DFT results

According to GGA-PBEsol, a neutral iodine-site vacancy in SrKBrI2 [Cmcm, orthorhombic] (30-atom supercell, referenced to the pure elements) has an energy of formation of 3.70 eV. At the BEEF-vdW level, the (0001) surface of Ag8Cu [P-31m] (6.9 Å film) (remark: doubtful) shows a work function Φ of 4.64 eV. According to r²SCAN, the (110) surface of Zr4NbPd3 [P4/mmm] (7.2 Å film) has a work function Φ of 3.98 eV. At the MS-B86bl level, Nb2Si25C27 [R3m, rhombohedral] (dopants far apart) (remark: doubtful: the moment doesn't fit the electron count, so bands are partly filled on this k-mesh) shows a calculated maximum gap around the Fermi energy of 1.581 eV and a calculated E_gap (HOMO-LUMO) of 0.000 eV. At the r2SCAN+rVV10+SOC level, ordered Ba0.5Ca0.5S (11-20) [P6_3/mmc, hexagonal] (slab thickness = 8.3 Å) shows a surface energy σ of 0.83 J/m2. According to r²SCAN, a neutral Pt vacancy (site 2 of 2) in TaPt2S3Se3 [P3m1] (36-atom cell, from the pure elements) (remark: doubtful: it includes the strain energy of another functional's geometry) has an energy of formation of 3.58 eV. According to GGA-PBEsol, Pd16AgAu [C2/m] has a calculated energy band gap of 0.00 eV. According to r2SCAN0, selenium on the oxygen site (6-fold site) in TaGdNaKO5 [P4/nmm, tetragonal] (1 out of 20) has a calculated maximum gap around the Fermi energy of 5.781 eV, a calculated E_gap (HOMO-LUMO) of 5.781 eV, a net spin magnetic moment per cell of 28 Bohr magnetons and a largest local spin magnetic moment μ_spin of 6.970 Bohr magnetons. According to GGA-PBEsol, Si substituting for Bi in AuBiOS [Cmme] (1 in 8) has a substitution energy of -0.59 eV. At the MACE-MPA-0 (machine-learned potential) level, VTi [P4/nmm, tetragonal] shows a K_0 of 105 GPa. At the r²SCAN level, lead on the silicon site (site 2 of 2) in ordered TiPtGe0.6Si0.4 [Cm, monoclinic] (1 out of 6) shows a unit cell dimension a of 7.279 Å, a lattice constant b of 4.202 Å, a c lattice constant of 17.34 Å, a mean distance between the dopant and its 4 nearest neighbours of 2.717 Å and a relative change in mean atomic volume of 1.456 %. At the HSEsol level, gold on the copper site in InCu4Mg [F-43m, cubic] (1 out of 16) shows a DOS near E_F (about ±0.4 eV) of 0.327 states/eV per atom. At the HSE level, manganese on the zinc site (site 3 of 4) in ordered Cd0.5Zn0.5Te [P1, triclinic] (1 out of 8) shows a calculated maximum gap around the Fermi energy of 1.780 eV, a calculated E_gap (HOMO-LUMO) of 1.780 eV, a net spin magnetic moment per cell of 5 Bohr magnetons and a largest local spin magnetic moment μ_spin of 4.605 Bohr magnetons. At the HSE level, tantalum on the aluminum site in chalcopyrite copper aluminum ditelluride (1 out of 8) shows a calculated maximum gap around the Fermi energy of 1.235 eV, a calculated E_gap (HOMO-LUMO) of 1.235 eV, a net spin magnetic moment per cell of 2 Bohr magnetons and a largest local spin magnetic moment μ_spin of 1.322 Bohr magnetons. When undoped CuAlTe2 (I-42d) is measured, the band gap is 2.06 eV. At the GGA-PBEsol level, VCoSi [P-62m] shows a unit cell dimension a of 5.896 Å and a c lattice constant of 3.495 Å. At the SevenNet-0 (machine-learned potential) level, Ni3Rh (111) [Pm-3m, cubic] (slab thickness = 8.2 Å) shows a surface energy σ of 1.68 J/m2.